Calculated properties

| formula | space group | system | method | remark | transition level ε(+/0) measured from the VBM [eV] | linear pressure coefficient of ε(+1/0) − E_VBM [meV/GPa] | pressure coefficient of the (+1/0) transition level relative to the conduction band, as depth below the CBM [meV/GPa] |
|---|---|---|---|---|---|---|---|
| 3C-SiC | F4̄3m, No. 216 | complex formed by the carbon vacancy and substitutional nitrogen on the carbon site, lowest-energy configuration for each charge state | DFT (r2SCAN) | not checked against measurements | 1.45 | 13 | -16 |